Cu2Si2S3O3 (space group Pmm2) by HSE06+D3(BJ) (remark: doubtful) -> volume 16 Å³ per atom